Relaxed structures from a DFT study of Sc on Hf's site next to Ta on Hf's site in HfO2 (Pca21)

They can include metastable forms, forms that only their symmetry keeps from distorting, and reference structures, such as a clean host or a free molecule. Many lattices were held, and may come from another functional. Learned potentials proposed many of the starting structures, and made any amorphous part.

A supercell with the defect (46 Hf, 96 O, 1 Sc and 1 Ta atoms, charge -1, net moment 1 μB), relaxed in HSE06:
144
Lattice="-5.2461 -10.0602 5.0588 -5.2461 5.0301 -10.1176 5.2461 -5.0301 -10.1176" pbc="T T T"
Hf -0.179 -1.169 -17.697
O -1.407 -4.843 -16.444
O -1.396 0.199 -16.445
O -0.713 -2.166 -15.895
Hf -2.448 -6.202 -15.173
Hf 0.171 -3.847 -15.174
Hf -2.473 -1.152 -15.181
O -3.836 -5.223 -13.912
O -1.211 -4.845 -13.919
O -3.839 -0.208 -13.895
O -1.221 0.191 -13.915
O -4.539 -7.891 -13.361
O -1.914 -7.203 -13.37
O -4.547 -2.866 -13.362
O 0.706 -2.853 -13.374
O -1.922 -2.172 -13.369
Hf -2.798 -8.887 -12.643
Hf -5.425 -6.205 -12.637
Hf -0.172 -6.202 -12.644
Hf -2.801 -3.851 -12.644
Hf 2.447 -3.858 -12.644
Hf -0.185 -1.17 -12.649
Hf -2.82 1.174 -12.648
O -4.027 -10.248 -11.384
O -1.407 -9.866 -11.384
O -4.036 -5.217 -11.382
O 1.21 -5.214 -11.387
O -1.414 -4.847 -11.392
O 3.83 -4.838 -11.378
O -4.038 -0.189 -11.378
O -1.413 0.194 -11.373
O -0.715 -2.177 -10.867
O -3.328 -7.891 -10.838
O -5.941 -7.196 -10.829
O -0.705 -7.204 -10.843
O -3.333 -2.864 -10.84
O 1.914 -2.855 -10.848
O -5.954 -2.168 -10.831
O -3.324 2.164 -10.81
Hf -2.443 -11.229 -10.111
Hf -5.074 -8.887 -10.114
Hf 0.182 -8.879 -10.109
Hf -2.446 -6.206 -10.112
Hf 2.792 -6.194 -10.105
Hf -5.078 -3.855 -10.113
Hf 0.167 -3.844 -10.109
Hf -2.448 -1.18 -10.119
Hf -5.071 1.176 -10.112
O -3.836 -10.244 -8.854
O -1.209 -9.875 -8.854
O -3.836 -5.222 -8.854
O 1.403 -5.197 -8.859
O -1.211 -4.858 -8.867
O 4.035 -4.848 -8.854
O -3.831 -0.188 -8.852
O -6.456 0.185 -8.853
O -6.457 -4.839 -8.849
O -1.2 0.142 -8.833
O -1.899 -2.209 -8.351
O -1.918 -12.232 -8.308
O -4.542 -7.89 -8.306
O 0.709 -7.883 -8.305
O -7.161 -7.199 -8.296
O -1.917 -7.212 -8.315
O 3.326 -7.2 -8.302
O -4.537 -2.856 -8.309
O 0.699 -2.826 -8.337
O -7.164 -2.169 -8.303
O -4.543 2.169 -8.296
Hf -0.179 -11.236 -7.579
Hf -2.8 -8.882 -7.576
Hf 2.445 -8.883 -7.578
Hf -5.426 -6.207 -7.58
Hf -0.171 -6.187 -7.564
Hf -8.046 -3.859 -7.583
Hf -2.789 -3.873 -7.584
Hf 2.42 -3.841 -7.556
Hf -5.417 -1.176 -7.586
Hf -2.798 1.173 -7.58
Ta -0.224 -1.199 -7.531
O -1.439 -4.881 -6.353
O 1.211 -10.251 -6.325
O -4.042 -10.249 -6.322
O -1.417 -9.881 -6.322
O 1.244 -5.251 -6.338
O -9.28 -5.216 -6.32
O -4.047 -5.212 -6.323
O -6.66 -4.842 -6.322
O -4.027 -0.185 -6.327
O -1.397 0.251 -6.3
O -0.708 -12.234 -5.773
O -3.334 -7.892 -5.775
O 1.92 -7.903 -5.765
O -5.95 -7.2 -5.766
O -0.708 -7.216 -5.775
O -8.573 -2.86 -5.772
O -3.321 -2.856 -5.781
O 1.936 -2.856 -5.782
O -5.949 -2.17 -5.78
O -0.71 -2.112 -5.842
O -3.329 2.176 -5.778
Hf -7.692 -6.207 -5.052
Hf -2.442 -6.195 -5.051
Hf -5.07 -3.855 -5.055
Hf -2.441 -1.162 -5.061
Hf 0.168 -13.918 -5.05
Hf -2.462 -11.237 -5.041
Hf -5.072 -8.896 -5.04
Hf 0.17 -8.889 -5.047
Sc 0.185 -3.854 -5.026
O -3.844 -10.246 -3.791
O -1.216 -9.88 -3.793
O -9.081 -5.22 -3.793
O -3.849 -5.22 -3.797
O -1.245 -4.856 -3.789
O -6.461 -4.843 -3.794
O -3.837 -0.183 -3.8
O -1.212 0.187 -3.79
O -4.535 -2.857 -3.252
O -1.914 -2.168 -3.263
O -1.912 -12.233 -3.246
O -4.545 -7.887 -3.24
O -7.159 -7.207 -3.246
O -1.919 -7.217 -3.246
O 0.719 -2.846 -3.193
Hf -2.811 -8.899 -2.522
Hf -5.417 -6.199 -2.52
Hf -0.18 -6.189 -2.543
Hf -2.785 -3.862 -2.54
Hf -0.173 -1.181 -2.519
O -4.034 -10.263 -1.252
O -1.415 -9.875 -1.264
O -4.025 -5.212 -1.268
O -1.406 -4.837 -1.263
O -3.33 -7.89 -0.715
O -5.942 -7.18 -0.706
O -3.324 -2.854 -0.721
O -0.708 -2.165 -0.706
Hf -2.46 -11.247 0.004
Hf -5.071 -8.888 0.001
Hf -2.444 -6.203 0.003
O -3.836 -10.243 1.268
O -3.833 -5.215 1.263
O -4.539 -7.887 1.819
